Simulation summary

formula, theory, remark, result
tetragonal Sr3Ti2O7(001) with a cubic Ir(100) overlayer, r²SCAN+rVV10, this method failed a lab check: work of separation, interfacial work of separation 1.43 J m-2
monoclinic As2Se3(010) with a hexagonal Co(0001) overlayer, r²SCAN+rVV10, this method failed a lab check: work of separation, interfacial work of separation 1.59 J m-2
Pnma LaCrO3(001) on Pnma NaMgF3(001), r²SCAN+rVV10, -, interfacial work of separation 2.26 J m-2; shortest interfacial contact distance 2.00 Å; interfacial dipole energy 0.265 eV
"orthorhombic ZrSi(010) with a cubic Cu3Au(100) overlayer, coincidence cell 2", r²SCAN+rVV10, -, interfacial work of separation 3.43 J m-2; shortest interfacial contact distance 2.37 Å; contact potential -0.0253 eV
wurtz-stannite Cu2ZnSiS4(010) with a rhombohedral Sr2NBr(10-14) overlayer, r²SCAN+rVV10, -, interfacial work of separation 0.717 J m-2; shortest interfacial contact distance 1.81 Å; interfacial dipole energy -1.36 eV
hexagonal Ru(0001) with an orthorhombic CuTe(001) overlayer, r²SCAN+rVV10, -, interfacial work of separation 1.78 J m-2; shortest interfacial contact distance 2.67 Å; contact potential -0.483 eV
trigonal Sm2O2S(01-11) with a tetragonal Sr2ZnN2(001) overlayer, r²SCAN+rVV10, -, interfacial work of separation 1.04 J m-2; shortest interfacial contact distance 2.36 Å; interfacial dipole energy -1.89 eV
orthorhombic Sb2Se3(100) with a cubic SrTiO3(100) overlayer, r²SCAN+rVV10, -, interfacial work of separation 0.394 J m-2; shortest interfacial contact distance 2.68 Å; interfacial dipole energy 0.269 eV